Computed values

Crystal	Symmetry	Case	experiment	Functional	Result
fcc Pd	-	Zn<sub>Pd</sub>, 1 in 27	-	PBEsol	lattice constant a 3.870 Å; mean distance from the doped site to its 12 nearest neighbours 2.715 Å; change in volume per atom -0.365 %
SnGeSi<sub>4</sub>N<sub>8</sub>	Pm	S<sub>N</sub> (site 3 of 8), 1 in 16	-	PBE	lattice constant a 7.694 Å; lattice constant b 3.075 Å; lattice constant c 7.931 Å; mean distance from the doped site to its 3 nearest neighbours 2.208 Å; change in volume per atom 1.830 %
HfZrO<sub>4</sub>	P2<sub>1</sub>/m	-	-	PBE	lattice constant a 6.380 Å; lattice constant b 3.613 Å; lattice constant c 6.381 Å; density 8.074 g/cm³; mean distance to the nearest neighbour 2.075 Å; β of the conventional cell 111.1 °
TiTa<sub>4</sub>VC<sub>4</sub>	C2/m	Mo<sub>Ta</sub> (site 1 of 2), 25% Mo	-	PBEsol	lattice constant a 14.51 Å; lattice constant b 3.066 Å; lattice constant c 5.312 Å; mean distance from the doped site to its 3 nearest neighbours 2.086 Å; change in volume per atom -1.917 %
InGa<sub>2</sub>AlO<sub>6</sub>	R3	-	-	r2SCAN	lattice constant a 5.072 Å; lattice constant c 13.65 Å
Ru2CoNi	Pmmm	Fe substituting for Ru, 12.5% Fe	-	PBEsol	lattice constant a 2.554 Å; lattice constant b 3.601 Å; lattice constant c 5.102 Å; mean distance from the doped site to its 12 nearest neighbours 2.541 Å; change in volume per atom -1.200 %
Al<sub>7</sub>AsSb<sub>6</sub>	R3m	Zn<sub>Al</sub> (site 1 of 7), 3.57% Zn	-	r2SCAN	lattice constant a 4.314 Å; lattice constant c 74.32 Å; mean distance from the doped site to its 4 nearest neighbours 2.624 Å; change in volume per atom -0.214 %
Mn<sub>2</sub>SeTe	P-6m2	Sb<sub>Se</sub>, 1 in 9	-	PBEsol	lattice constant a 3.825 Å; lattice constant c 6.169 Å; mean distance from the doped site to its 6 nearest neighbours 2.716 Å; change in volume per atom -0.331 %
Al<sub>2</sub>InGa<sub>3</sub>Sb<sub>6</sub>	Cm	-	-	r2SCAN	lattice constant a 7.612 Å; lattice constant b 13.19 Å; lattice constant c 7.620 Å; density 5.104 g/cm³; mean distance to the nearest neighbour 2.672 Å; β of the conventional cell 109.4 °
InGaSe<sub>2</sub>	P4/mmm	-	-	PBEsol	lattice constant a 3.974 Å; lattice constant c 5.668 Å; density 6.355 g/cm³; mean distance to the nearest neighbour 2.810 Å; shortest distance between two atoms 2.810 Å
SnGeSb<sub>4</sub>Se<sub>4</sub>Te<sub>4</sub>	Cm	-	-	rVV10	lattice constant a 27.29 Å; lattice constant b 4.267 Å; lattice constant c 7.400 Å; density 5.822 g/cm³; mean distance to the nearest neighbour 2.907 Å; β of the conventional cell 95.12 °
HfZrN2	P-3m1	-	-	LDA	lattice constant a 3.124 Å; lattice constant c 10.76 Å
CdGa<sub>2</sub>O<sub>4</sub> spinel	-	Zn<sub>Ga</sub>, 1 in 8	-	PBE	lattice constant a 8.770 Å; mean distance from the doped site to its 6 nearest neighbours 2.116 Å; change in volume per atom 0.591 %
wolframite-type MnMoO<sub>4</sub>	P2/c	Cr<sub>Mo</sub>, 1 in 4	-	PBEsol	lattice constant a 4.452 Å; lattice constant b 5.428 Å; lattice constant c 4.801 Å; mean distance from the doped site to its 6 nearest neighbours 1.953 Å; change in volume per atom -10.02 %
Cd2Al5	I4/mmm	-	-	PBEsol	lattice constant a 2.941 Å; lattice constant c 28.99 Å; density 4.765 g/cm³; mean distance to the nearest neighbour 2.875 Å; shortest distance between two atoms 2.813 Å
V3WC4	Pm-3m	-	-	PBEsol	lattice constant a 4.190 Å
Mg<sub>2</sub>HgZnO<sub>4</sub>	Amm2	-	-	r2SCAN	lattice constant a 3.308 Å; lattice constant b 7.862 Å; lattice constant c 8.429 Å
InGaPSb	P3m1	Sn<sub>Ga</sub> (next to 4 P), 12.5% Sn	-	PBE	lattice constant a 4.330 Å; lattice constant c 14.13 Å; mean distance from the doped site to its 4 nearest neighbours 2.704 Å; change in volume per atom 1.643 %
Pt<sub>2</sub>GeSi	P2<sub>1</sub>/m	Ga<sub>Si</sub>, 1 in 8	-	PBEsol	lattice constant a 5.647 Å; lattice constant b 3.653 Å; lattice constant c 6.041 Å; mean distance from the doped site to its 8 nearest neighbours 2.665 Å; change in volume per atom 0.144 %
BiSb5Te9	Cm	-	-	r²SCAN+D3(BJ)	lattice constant a 22.35 Å; lattice constant b 4.296 Å; lattice constant c 10.64 Å; density 6.573 g/cm³; mean distance to the nearest neighbour 3.031 Å; β of the conventional cell 103.5 °
LaGaO3	Pm-3m	-	LaGaO3 (perovskite, Pnma): density 7.208 g/cm³ (from unit-cell volume)	PBE	lattice constant a 3.916 Å; density 7.095 g/cm³; mean distance to the nearest neighbour 2.120 Å; mean distance from Ga to its 6 nearest neighbours 1.958 Å
MgCdZn<sub>4</sub>O<sub>6</sub>	Pmm2	Cu<sub>Zn</sub> (site 2 of 2), 1 in 8	-	PBEsol	lattice constant a 3.300 Å; lattice constant b 10.02 Å; lattice constant c 4.506 Å; mean distance from the doped site to its 4 nearest neighbours 1.971 Å; change in volume per atom -0.477 %
Al<sub>3</sub>PAsSb	P3m1	-	-	PBEsol	lattice constant a 4.077 Å; lattice constant c 10.03 Å
L12 NaPb<sub>3</sub>	-	In<sub>Pb</sub>, 8.33% In	-	PBEsol	lattice constant a 4.836 Å; mean distance from the doped site to its 12 nearest neighbours 3.402 Å; change in volume per atom -0.850 %
ScAlN2	P-3m1	Ti substituting for Sc (site 1 of 2), 1 in 12	-	r2SCAN	lattice constant a 3.015 Å; lattice constant c 14.82 Å; mean distance from the doped site to its 6 nearest neighbours 2.124 Å; change in volume per atom -0.943 %
Ge<sub>3</sub>Si<sub>3</sub>N<sub>8</sub>	R3	B<sub>Si</sub>, 1 in 6	-	PBEsol	lattice constant a 9.286 Å; lattice constant c 5.707 Å; mean distance from the doped site to its 4 nearest neighbours 1.615 Å; change in volume per atom -2.445 %
Al2PAs	R3m	Pb substituting for Al (next to 3 As and 1 P), under -1% of biaxial strain in the (0001) plane ({111} on the underlying cubic axes), 1 in 14	-	PBEsol	lattice constant a 3.902 Å; lattice constant c 19.77 Å; mean distance from the doped site to its 4 nearest neighbours 2.691 Å; change in volume per atom 1.758 %
CaNi<sub>4</sub>PbSi<sub>2</sub>	P-6m2	Fe<sub>Ni</sub> (7-fold site), 1 in 16	-	PBEsol	lattice constant a 3.904 Å; lattice constant c 9.410 Å; mean distance from the doped site to its 7 nearest neighbours 2.401 Å; change in volume per atom 0.003 %
ScCu2InO4	P-3m1	under -1% of biaxial strain in the (0001) plane	-	PBE	lattice constant a 3.269 Å; lattice constant c 11.65 Å
Pt2AgZn	Pmmm	Mg substituting for Ag, under +1% of biaxial strain in the (100) plane ({100} on the underlying tetragonal axes), 1 in 8	-	PBEsol	lattice constant a 2.796 Å; lattice constant b 3.705 Å; lattice constant c 5.815 Å; mean distance from the doped site to its 12 nearest neighbours 2.791 Å; change in volume per atom 0.011 %
BiSbSeTe<sub>2</sub>	C2/m	-	-	r²SCAN+D3(BJ)	lattice constant a 20.55 Å; lattice constant b 4.246 Å; lattice constant c 7.372 Å; β of the conventional cell 96.80 °
Bi<sub>2</sub>InSbTe<sub>6</sub>	-	P<sub>Te</sub> (site 2 of 6) in a sheet, 1 in 12	-	PBEsol	lattice constant a 4.195 Å; lattice constant b 7.346 Å; height between the outermost atoms 7.471 Å; mean distance from the doped site to its 3 nearest neighbours 2.619 Å; change in area per atom -2.355 %